crystal	space group	system	theory	atomic volume [Å³/atom]
Cu1 La1 Rh1 Y1	Amm2, orthorhombic	-	DFT (PBEsol)	22
Ge1 Si3 Ti1 Zr1	C2, monoclinic	-	r2SCAN meta-GGA	16
Li3Sc3Ag3AlGa2	Imm2	-	DFT (PBEsol)	16
Cu3 V1 Zn2	P4/mmm, tetragonal	-	r2SCAN meta-GGA	12
B2 Co1 Mn2	Cmmm, orthorhombic	-	r²SCAN+rVV10	9
Al1 Ge2 In1 Sr1	P3m1, trigonal	-	PET-OMAD-S (machine-learned potential)	24
As1 Bi5	Cm, monoclinic	-	DFT-LDA	32
Ag2 As2 Ca1 La1	P-3m1, trigonal	-	optB88-vdW	23
Cd5 S3 Te2	I-4m2, tetragonal	-0.75% uniaxial strain along [001]	rev-vdW-DF2	30
Ag3 K1 Se4 Zr1	P-43m, cubic	-0.8% uniaxial strain along [110]	PET-OMat-S (machine-learned potential)	31
In7Al	P-6m2	-	DFT (PBEsol)	25
CaLaPdZn2	Imm2	+2.4% biaxial strain in the (100) plane	r2SCAN meta-GGA	23
Co1 Ru1 Ta4	I422, tetragonal	-	HSE06 hybrid DFT	16
Cu2HgSnS4	I-42m	-0.8% uniaxial strain along [100]	r2SCAN meta-GGA	21
VRhGe	F-43m	-	rSCAN	16
Mg3Pd2Ag3	P-62m	-	SevenNet-0 (machine-learned potential)	18